DFT results

[r2SCAN] orthorhombic CaCuGe2 [#63], (110) face: surface energy = 0.78 J/m2
[r2SCAN+rVV10] R-3m PtCoO2(0001) on Cmcm Ca3VN3(010), fit 2 (remark: this method failed a lab check: work of separation): work of separation = 3.35 J/m²
[r2SCAN+rVV10 with HSE06 band edges] C2/m In2Si2O7(110) on P-3m1 MgBr2(0001): valence offset (film less substrate) = -0.196 eV, conduction offset (film less substrate) = -0.877 eV
[r2SCAN+rVV10 with HSE06 band edges] InSe (0001) (P63/mmc)/AgGaSe2 (110) (I-42d) interface: valence offset (film less substrate) = 0.322 eV, conduction offset (film less substrate) = 0.0553 eV